Computed values

At the r²SCAN+U level, K₂VBr₂Cl₄ (space group I4/m) shows a calculated band gap of 1.00 eV. According to r²SCAN+rVV10, Ca₂OCl₂ (space group P3̄m1) has a V/N of 20.8 Å^3/atom. According to r²SCANh, La₂AlO₃N (space group I4mm) has a magnetic moment per atom of 0.00 μ_B/atom. At the r²SCAN level, strontium iridium nitride (Sr₃IrN) (space group Cmcm) (no spin) shows a V/N of 24.7 Å^3/atom. At the G0W0 from r²SCAN level, barium nickel fluoride (BaNi₂F₆) (space group Fm3̄m) (start: r²SCAN) shows a G0W0 quasiparticle band gap (r2SCAN starting point) of 6.67 eV, a G0W0/r2SCAN lowest spin-allowed direct bandgap of 6.68 eV, an exchange splitting of the conduction band minimum from G0W0 on top of r2SCAN of 0.00 eV and an energy separation between the spin-up and spin-down valence band maxima in single-shot GW starting from r2SCAN of 0.00 eV. At the PBE level, HoHg₂ intermetallic (space group P6/mmm) shows an incompressibility of 66 GPa. At the r²SCAN level, cesium bismuth bromide (Cs₄BiBr₃) (space group C2/m) shows an optical permittivity ε_opt of 4.03. According to r²SCAN, Ba15Ni2P2 (space group Immm) has a crystallographic density Dx of 3.56 g/cc, a cohesive energy Ec of 2.67 eV per atom and a Fermi-level density of states of 0.86 per eV per atom. According to r²SCAN, yttrium nickel silicide (Y₄Ni₄Si₇) (space group Cmcm) has a decomposition energy ΔEd (compound minus competing phases) of 18 meV atom⁻¹, a cohesive energy Ec of 5.38 eV per atom and a Fermi-level density of states of 0.39 per eV per atom. At the r²SCAN level, LiCr2RuO6 (space group R3) shows a V/N of 9.7 Å^3/atom. According to optB86b-vdW, sodium lithium erbium telluride (NaLiEr₂Te₄) (space group R3̄m) (remark: 4f moments left out) has a magnetic moment per atom of 0.00 μ_B/atom. According to r²SCAN, MgAuGa intermetallic (space group P4/nmm) has a crystallographic density Dx of 8.75 g/cc, a cohesive energy Ec of 3.01 eV per atom and a Fermi-level density of states of 0.40 per eV per atom. According to HSE06, LaTaO4 (space group P2/c) has a calculated minimum vertical gap between the valence and conduction bands of 5.84 eV and a crystallographic density Dx of 7.72 g/cc. At the r²SCAN+rVV10 level, barium hydroxide chloride (space group Pnma) shows a calculated band gap of 5.63 eV. At the r²SCAN level, titanium tantalum vanadium carbide (Ti₂TaVC₄) (space group I4/mmm) shows a heat of formation of -0.81 eV per atom. According to r²SCANh, double perovskite Sr₂YSbO₆ has a calculated minimum vertical gap between the valence and conduction bands of 5.82 eV, a calculated band gap including spin-orbit coupling of 5.78 eV, a crystallographic density Dx of 5.74 g/cc and a decomposition energy ΔEd (compound minus competing phases) of -74 meV atom⁻¹.